First-principles data

We ran PBEsol+D3 on CuH in P63mc (+2.4% biaxial strain in the (0001) plane) and found that its electron effective mass is 0.16 m_0. We ran DFT (PBEsol) on MgNiGa in I4mm and found that its Debye temperature (elastic) is 382.9 K. When VTaCoSi2 in I-4m2 (constrained to the ZrTaCoSi2 lattice) is calculated with DFT (PBEsol), the magnetic moment is 0.67 μ_B/atom. When Cs3RbOI2 in Immm is calculated with MACE-MPA-0 (machine-learned potential), the lowest ω_opt(Γ) (< 0 if imaginary) is 31.67 1/cm. We ran r2SCAN meta-GGA on Zn5Ir6Al in Immm and found that its bulk modulus is 234 GPa. When WMo5N3 in P3m1 is calculated with r2SCAN+SOC, the V/N is 12.0 Å^3/atom. We ran SOGGA11 on Zr2FeIn3 in P63/mmc (on the lattice of Zr2FeAl3) (remark: doubtful) and found that its largest on-site spin moment is 0.426 μB. When AuAg3 in Pmm2 is calculated with DFT (PBEsol) (remark: doubtful), the DOS within ~0.2 eV of EF is 0.312 states/eV per atom and the mean magnitude of the group velocity on the Fermi surface is 10.46 10⁵ m/s. We ran LAK on Pb3Se2Te in P2/m (remark: doubtful: it includes the strain energy of another functional's geometry) and found that its heat of formation is -0.60 eV/atom. We ran DFT (PBEsol) on Y3PtCd2 in P-3m1 and found that its V/N is 23.2 Å^3/atom. When CePtPO in P4/nmm (pressure: 16 GPa) is calculated with revTPSS, the DOS within ~0.2 eV of EF is 0.903 states/eV per atom. When Sn4Pb2S3Te3 in P2/m is calculated with SevenNet-l3i5 (machine-learned potential), the lowest ω_opt(Γ) (< 0 if imaginary) is -75.04 1/cm. We ran rev-vdW-DF2 on Nb3TeI7 in P3m1 (ε_[11-20] = +1.6%, uniaxial) and found that its electron effective mass is 0.82 m_0. We ran EAM (force field) on TiNi4Pt5 in P4/mmm and found that its single-crystal elastic constant C44 is 78.81 GPa, its Poisson's ratio (Voigt–Reuss–Hill average) is 0.382, its longitudinal wave velocity of the polycrystalline aggregate is 4.139 km s⁻¹, its vt (polycrystal) is 1.810 km s⁻¹ and its Debye temperature (elastic) is 257.0 K. When LiSc2BiO6 in R3 (R3 site ordering, fraction of unlike pairs = 100%) is calculated with PBE0, the theoretical bandgap is 4.47 eV. When Ru7Al in I4/mmm is calculated with SevenNet-l3i5 (machine-learned potential), the V/N is 14.1 Å^3/atom.